Computed values

| formula | symmetry | case | functional | remark | result |
|---|---|---|---|---|---|
| 4H-CSi | - | carbon interstitial neighboring vanadium at the silicon position, 4H polytype, charge +2, spin 1/2, on the quasi-cubic site of Si, about Cs symmetry, nucleus: C with 1 C at 1.44 Å and 3 Si at 1.90 to 1.99 Å, 2.92 Å from the atom with the most spin | r2SCAN on HSE06 geometries | in a test radical the isotropic part was over 25% off the all-electron value | isotropic ¹³C hyperfine coupling constant -2.08 MHz; axial component b of the carbon-13 hyperfine tensor (A∥ = a + 2b) 4.12 MHz |
| cubic C | Fd-3m | Se_C, charge +1, spin 1/2, about Cs symmetry, nucleus: C with 3 C at 1.52 to 1.53 Å and 1 Se at 1.84 Å, 1.84 Å from the atom with the most spin | PBEsol on HSE06 geometries | - | isotropic ¹³C hyperfine coupling constant 66.8 MHz; axial component b of the carbon-13 hyperfine tensor (A∥ = a + 2b) 2.32 MHz; net spin within the atom's Voronoi cell 0.022 electrons |